Simulation summary

hydroxylated m-HfO2(-111) surface with terminal OH, bridging OH and H2O coverages of 2.3, 2.3 and 2.3 nm⁻², surface Hf atom (bonded to 6 O; 2.1 Å below the surface's top heavy atom; one of 3 alike) | PBEsol ΔSCF on r2SCAN+rVV10 geometries (remark: its lab check passed, but had no case like this; less sure for a transition metal in a compound) | Hf 4f7/2 core-level shift with respect to the substrate line: 0.27 eV